compound & space group & system & method & remark & volume [Å3/atom] \\
\hline
Mg3Fe2Ce & P6/mmm & - & DFT-PBEsol & doubtful & 19 \\
Ta3Ni4 & I4/mmm & -1.6% biaxial strain in the (110) plane & DFT-r2SCAN & - & 13 \\
Al6WTi & C2/m & -1% uniaxial strain along [100] & EAM (force field) & doubtful: it relaxed to a cell whose proportions differ from the given one's by over 8% & 17 \\
NiPtFe6 & I4/mmm & - & DFT-PBEsol & - & 12 \\